Formula	Space group	Functional	Density of electronic states g(E) within roughly 0.2 eV on either side of the Fermi level [states/eV per atom]
Zr3Co2NiSi3	P3m1	BEEF-vdW	0.352
tetragonal N$_4$WZr$_4$	I4/m	GGA-PBEsol	0.216